Simulation summary

W incorporated on the Ir sublattice (W$_\text{Ir}$) in CuAu-type IrNb (1 in every 16 substituted) was studied in r2SCAN, where its density of states within about 0.4 eV of the Fermi level equals 0.729 states/eV per atom.
A neutral Si vacancy (V$_\text{Si}$) (next to 4 Mo, 6 Si and 2 W) in tungsten titanium molybdenum silicide (W$_2$TiMoSi$_4$) [Pmm2] (supercell of 32 atoms) was studied in BEEF-vdW, where its density of states within about 0.4 eV of the Fermi level equals 0.567 states/eV per atom.